Computed values

Q: What does DFT (r2SCAN) give for the monoclinic CuHg(SeO$_{3}$)$_{2}$(100) surface (space group P2$_{1}$/c)?
A: The IP is 6.40 eV.

Q: What does DFT (r2SCAN) give for the rhombohedral Zr$_{9}$C$_{8}$Sb$_{2}$(0001) surface (space group R$\bar{3}$m)?
A: The specific surface energy is 0.05 J m-2.

Task: estimate the hybrid DFT (HSE06) result for cubic Ba$_{2}$Ge (space group Fm$\bar{3}$m).
Answer: theoretical smallest valence-to-conduction band separation at the same k-point 0.35 eV

Q: What does r2SCAN+rVV10 give for triclinic SbPS$_{4}$ (space group P$\bar{1}$)?
A: The formation energy from the elements is -0.27 eV per atom.

Task: estimate the DFT (r2SCAN) result for hexagonal Ru$_{5}$B$_{2}$ (space group P6$_{3}$/mmc).
Answer: formation energy from the elements -0.10 eV per atom

Task: estimate the DFT (PBEsol) result for the tetragonal MnRhAl$_{2}$(112) surface (space group I4/mmm).
Answer: vacuum work function 4.71 eV

Q: What does DFT (r2SCAN) give for cubic Mn$_{2}$MoGe (space group Fm$\bar{3}$m) (spin polarisation off)?
A: The mass per unit volume is 9.36 g/cm^3, the cohesive energy per atom is 3.86 eV per atom and the DOS at E$_{F}$ is 0.331 per eV per atom.

Q: What does DFT (r2SCAN) give for orthorhombic GaTiN (space group Cmcm)?
A: The V/N is 12.7 Å³ per atom.